DFT results

Q: What does PBE0-D3(BJ)//ωB97X-D3(BJ) (ωB97X-V for some structures) give for the gas-phase oxidative addition Ru(PhEt) + NH3 → RuH(PhEt)(NH2) (PhEt: ethylbenzene) (remark: the same calculation in ωB97M-V missed its lab check on transition metals' reaction enthalpies)?
A: The reaction enthalpy at 298 K is -162.5 kJ/mol.

Q: What does RPBE//PBE0-D3(BJ) give for the gas-phase reaction AlH(CH3)2 → AlH(CH3) + CH3 (remark: not checked against measurements)?
A: The reaction enthalpy at 298 K is 308.1 kJ/mol.

Q: What does ωB97M(2)//PBE0-D3(BJ) give for the gas-phase reaction PH2(vinyl) → PH3 + C2H2 (remark: not checked against measurements)?
A: The reaction enthalpy at 298 K is 146.8 kJ/mol.

Q: What does PBE0-D3(BJ)//ωB97X-D3(BJ) give for the gas-phase reaction WCl5 + Si(O)(OSiH3)2 → W(OSiCl(OSiH3)2)Cl4 (second reactant: a molecular model of a silanone, which is an Si=O; surface modeled: silica) (remark: not checked against measurements; strong spin-orbit coupling is left out)?
A: The reaction enthalpy at 298 K is -327.3 kJ/mol.

Task: estimate the optB88-vdW//PBE0-D3(BJ) result for the gas-phase reaction Al(dmap)Cl2 → Al(CH3N(CH2)CH3)Cl2 + CH3CHO (dmap: 1-dimethylamino-2-propoxide) (remark: not checked against measurements).
Answer: reaction enthalpy at 298 K 256.4 kJ/mol

Task: estimate the r²SCAN-D4//PBE0-D3(BJ) result for the gas-phase reaction SiBr2I2 → SiBrI2 + Br (remark: not checked against measurements).
Answer: reaction enthalpy at 298 K 338.1 kJ/mol

Task: estimate the optB88-vdW//PBE0-D3(BJ) result for the gas-phase reaction W(CH3)6 → W(CH3)5 + CH3.
Answer: reaction enthalpy at 298 K 160.3 kJ/mol

Task: estimate the ωB97M-V//ωB97X-D3(BJ) result for the gas-phase ligand exchange Cu(acac)2 + BH3 → CuH(acac) + BH2OC(CH3)(CHC(CH3)(O)) (acac: acetylacetonate) (remark: not checked against measurements).
Answer: reaction enthalpy at 298 K -29.8 kJ/mol, Gibbs energy of reaction at 100 °C and 1 bar -42.7 kJ/mol, Gibbs energy of reaction at 200 °C and 1 bar -46.9 kJ/mol, Gibbs energy of reaction at 300 °C and 1 bar -51.1 kJ/mol and Gibbs energy of reaction at 400 °C and 1 bar -55.3 kJ/mol

Q: What does PBE0-D3(BJ)//ωB97X-D3(BJ) give for the gas-phase reaction Ru(EtCp)(dmpd) + Si(NH2)4 → Ru(NHSi(NH2)3)(dmpd) + EtCpH (second reactant: a molecular model of an amino group; surface modeled: silicon nitride; EtCpH: 1-ethylcyclopentadiene, dmpd: 2,4-dimethylpentadienyl) (remark: not checked against measurements; the new group bends back onto the metal, which a surface may not allow)?
A: The reaction enthalpy at 298 K is 160.5 kJ/mol.

Task: estimate the ωB97M(2)//PBE0-D3(BJ) result for the gas-phase reaction BH2OCH(CH2N(CH3)2)(CH3) → CH3N(CH3)CH2CHCH2 + BH2OH (remark: not checked against measurements).
Answer: reaction enthalpy at 298 K 117.5 kJ/mol

Task: estimate the PBE0-D3(BJ) result for the gas-phase reaction Ni(dmap)2 → Ni(dmap)(CH3) + CH3N(CH3)CH2CHO (dmap: 1-dimethylamino-2-propoxide) (remark: not checked against measurements; a ground state's spin is unsure).
Answer: reaction enthalpy at 298 K 229.7 kJ/mol and reaction entropy at 298 K and 1 bar 266 J/(mol K)

Q: What does ωB97M-V//PBE0-D3(BJ) give for the gas-phase reaction Hf(NMe2)3(NEt2) → Hf(NHEt)(NMe2)3 + C2H4 (remark: not checked against measurements)?
A: The reaction enthalpy at 298 K is 81.5 kJ/mol, the Gibbs energy of reaction at 298 K and 1 bar is 28 kJ/mol, the Gibbs energy of reaction at 500 K and 1 bar is -8 kJ/mol and the Gibbs energy of reaction at 700 K and 1 bar is -44 kJ/mol.